Calculated properties

r²SCAN+rVV10 run on Ca4Te3S (space group P4/mmm) finished: volume = 29.8 Å³ per atom
DFT-r2SCAN run on Zr2Ni6Si (space group C2/m) finished: shear modulus = 84 GPa, Young's modulus = 221 GPa
the study of a defect (r²SCAN, against HSE06's band edges) run on La2Ti2O7 (space group P21), Cu on Ti's site finished: defect's formation energy in mid-gap, under the growth that favours it = 1.21 eV
DFT-r2SCAN run on Sr3Cu2In3 (space group Cmcm) finished: magnetic moment = 0.00 μB per atom
r²SCAN+rVV10 run on CdI2-type zirconium(IV) telluride finished: elongation of the equilibrium shape = 1, flatness of the equilibrium shape = 3.22, share of the equilibrium shape on its main form of face = 54 %, mean surface energy of the equilibrium shape = 0.36 J/m², formation energy of a 5 nm particle = -0.947 eV per atom, sphericity of the equilibrium shape = 0.75
DFT-r2SCAN run on α-Ga2O3 (space group R-3c), neutral Ga vacancy finished: change of the net moment by a vacancy = 1 μB
DFT-r2SCAN run on Pr2Ni2Au (space group Cmmm) finished: formation energy = -0.49 eV per atom
r²SCAN+rVV10 run on In2SbTe3 (space group Immm) finished: density = 6.66 g/cm³, energy above competing phases = 88 meV/atom, cohesive energy = 2.86 eV/atom, states at Fermi level = 0.47 per eV per atom